DFT results

Ti in place of one Al atom 5.3 Å below the Al-terminated Al3Ta(110) surface
functional: RPBE on rescaled rev-vdW-DF2 geometries
remark: the same calculation in rev-vdW-DF2 missed its lab check on pure metals
substitution energy of Ti for Al relative to bulk Ti and bulk Al: 0.57 eV

hexagonal zinc oxide (ZnO) (P6_3mc, no. 186), wurtzite structure, in tension along [2-1-10], other stresses relaxed
functional: RPBE
true axial stress σ_t under 15% tensile strain: 14.5 GPa
true axial stress σ_t under 17.5% tensile strain: 16.0 GPa
true axial stress σ_t under 20% tensile strain: 16.8 GPa
true axial stress σ_t under 21.2% tensile strain: 17.0 GPa
true axial stress σ_t under 22.5% tensile strain: 17.0 GPa

3C-SiC:P (F-43m, [P] = 1.8×10²¹ cm⁻³, 3.7% of Si sites), periodic array of neutral dopants, at the undoped r2SCAN lattice, no spin-orbit coupling
functional: r2SCAN
remark: not checked against measurements
Fermi level relative to the conduction band minimum of the undoped host at the same electron concentration with a jellium background: 0.712 eV

lone Cu adatom on the Zn-alloyed Ru(0001) surface, with Zn in 25% of top-layer sites
functional: transition-state theory on PBEsol
remark: not checked against measurements; the added element's arrangement is assumed
hopping rate per path in the easiest direction at 25 °C: 2e+06 s⁻¹
hopping rate per path in the easiest direction at 100 °C: 3.1e+07 s⁻¹
hopping rate per path in the easiest direction at 250 °C: 7.1e+08 s⁻¹
hopping rate per path in the easiest direction at 400 °C: 4e+09 s⁻¹

amorphous In-Ga-Zn oxide (In:Ga:Zn = 5:1:6), Zn atom (bonded to 3 O; to 4 O without the defect; 2.31 Å from the defect) at an O vacancy holding one H (charge -1; as H on metal; the missing O was bonded to 1 In, 1 Ga and 2 Zn; nearest metals Zn at 2.0 Å, In at 2.1 Å, Zn at 2.3 Å, Ga at 2.4 Å and Zn at 2.9 Å)
functional: r2SCAN
remark: such values missed their lab check; a learned potential made the glass; it may ionize in a larger cell; metals trap two of the electrons, and in HSE06 such forms are almost never as stable as charge +1
⁶⁷Zn NMR quadrupolar coupling parameter C_Q: 53.9 MHz
quadrupole asymmetry parameter η: 0.04

aqueous reaction HOOCCOOH + Sn(OH)2(CH3)(OSn(OH)2(CH3)) → Sn(OH)3(CH3) + Sn(OH)2(CH3)(OC(O)(C(O)(OH))), undissociated molecules at 1 mol/L in pure water, no explicit solvent
functional: LC-ωPBE-D3(BJ)/SMD//B3LYP-D4
remark: checked against only a few measurements
Gibbs free energy of reaction at 25 °C: -25.9 kJ/mol

2-atom copper cluster on the (111) surface of iridium, lowest form found, unreacted with the surface
functional: r²SCAN+rVV10
remark: this method missed its lab check
cluster binding energy per atom vs. separated adatoms on the surface (positive = bound): 0.08 eV
ΔE for detaching one adatom to infinite separation on the surface: 0.16 eV
energy per atom relative to the bulk metal: 0.40 eV
energy released per atom on forming the adsorbed cluster from free gas-phase atoms (positive if exothermic): 3.74 eV

a-InGaZnO4 with interstitial F, at a site where it rests at charge -1 as a fluoride ion, with F bonded to In at 2.12 Å, Zn at 2.23 Å, In at 2.28 Å, Fermi level at the conduction band minimum, against ½F2
functional: r2SCAN
remark: a learned potential made the glass; not checked against measurements; one site in one model; includes a lasting rearrangement of the glass
formation energy at charge -1: -3.26 eV

cleavage of the Si–H bond in Si(SiH3)F2-H (Si cluster model) by aqueous OH⁻, 3 further explicit waters, etchant at 1 mol/L, associative path
functional: ωB97M-V/SMD//B3LYP-D4
remark: this method missed its lab check
complexation free energy at 25 °C (reactant complex minus separated reactants): 33.6 kJ/mol
Gibbs free energy of the intermediate (adduct) relative to the separated reactants at 25 °C: -57.8 kJ/mol
TS2 free energy referenced to the infinitely separated reactants (Si–H bond rupture and 3-fold H transfer, 25 °C): 20.0 kJ/mol
ΔG of the product complex vs. separated reactants (25 °C): -146.8 kJ/mol

fluorinated monoclinic HfO2(-111) surface at a F coverage of 18.3 nm⁻², reaction Hf* + 4 F* + 2 Si(CH3)3(OCH3)(g) → Hf vacancy + HfF2(OCH3)2(g) + 2 SiF(CH3)3(g) at a top Hf atom (originally bonded to already come out onto the surface, 6.3 Å from its site, and has 6 F), in a rebuilt form of the surface, 1.31 nm² cell
functional: r²SCAN+rVV10
remark: this method missed its lab check on which materials etch; the surface has many rebuilt forms, and lower ones may exist; the surface is metastable, as it has a lower form
overall ΔE per removed atom: 2.57 eV

amorphous phase of Zr2Al2O7, reaction Zr-O + H2O → Zr-OH + H-O of one molecule with one Zr-O bond, at one 2.28 Å bond picked as typical, with the attacked Zr bonded to 8 O, and the leaving O to 2 Al and 2 Zr at angles of 99°, 102° and 135° to the bond, in the product
functional: r²SCAN+rVV10
remark: a learned potential made the glass; other bonds change too; the attacked bond doesn't fully break
interatomic distance from the attacked Zr center to the leaving-group O: 2.29 Å
d(Zr–O) between the attacked atom and the O from the molecule: 2.11 Å
distance between the O of the molecule and the transferred H: 2.39 Å
distance between the leaving O and the transferred H: 1.04 Å

decomposition of surface-bound CNH2 to surface-bound CNH and hydrogen adatom on W(110)
functional: rev-vdW-DF2
remark: this method missed its lab check
activation energy from the adsorbed reactant: 1.18 eV